Compound; Space group; Case; Method; Result
NaMgAs; P4/nmm, no. 129; Se_As, substitution level 1/8; rSCAN; "theoretical widest band gap in the vicinity of the Fermi level 1.291 eV; theoretical E_gap (HOMO-LUMO) 0.000 eV"
Ta2SiGe; Pmm2, no. 25; -; DFT (r2SCAN); "a-axis length 3.245 Å; unit cell dimension b 4.022 Å; cell parameter along the c axis 5.001 Å"
Si2GeSn; R3m; (11-20) surface, 4.1 Å film, hydrogen-capped; hybrid DFT (HSE06); theoretical energy gap 2.74 eV
WHfTiVO8; P2, no. 3; -; DFT-PBEsol; "average distance between Ti and its 6 nearest neighbours 1.978 Å; average distance between Hf and its 6 nearest neighbours 2.062 Å"